First-principles data

## Sc-Pd-Bi compound Sc$_2$Pd$_2$Bi (space group #127)
r²SCAN results
mean Bader effective charge Q$_B$ of Sc: 1.59 e
mean Bader effective charge Q$_B$ of Pd: -1.33 e
mean Bader effective charge Q$_B$ of Bi: -0.51 e

## monoclinic Rb2KInF6
r2SCAN + SOC results
valence-band spin splitting: 0.00 meV
valence-band spin-splitting coefficient α: 0.00 eV Å
conduction-band spin splitting: 0.00 meV
spin-splitting strength α in the conduction band: 0.00 eV Å

## TiCrGe (space group Pnma)
r²SCAN results
d ln μ/d ln V of the magnetic moment μ: 1.91
bulk modulus: 114 GPa

## Rh-Zn-In compound Rh$_4$Zn$_3$In (space group #166)
r²SCAN results
interband part of Im ε(ω) at a photon energy of 3 eV: 10
interband part of Im ε(ω) at a photon energy of 5 eV: 4.0

## yttrium copper telluride YCu$_3$Te$_3$ (space group #148)
r²SCAN results
average QTAIM atomic volume of Y: 16.2 Å3
average QTAIM atomic volume of Cu: 15.4 Å3
average QTAIM atomic volume of Te: 34.9 Å3

## Ca$_3$NaSb$_2$H (space group #71)
r2SCAN+rVV10 results
average QTAIM atomic volume of Na: 9.1 Å3
average QTAIM atomic volume of Ca: 15.5 Å3
average QTAIM atomic volume of Sb: 53.7 Å3
average QTAIM atomic volume of H: 13.5 Å3

## barium strontium gallium oxide Ba$_2$SrGa$_2$O$_6$ (space group #139)
r²SCAN results
C$_{11}$: 180 GPa
C$_{12}$: 131 GPa
C$_{13}$: 56.9 GPa
C$_{33}$: 178 GPa
C$_{44}$: 46.0 GPa
C$_{66}$: 117 GPa

## C5H12N2O (space group P21/c)
r2SCAN+rVV10 results
mean Bader effective charge Q$_B$ of C: 0.49 e
mean Bader effective charge Q$_B$ of H: 0.12 e
mean Bader effective charge Q$_B$ of O: -1.31 e
mean Bader effective charge Q$_B$ of N: -1.32 e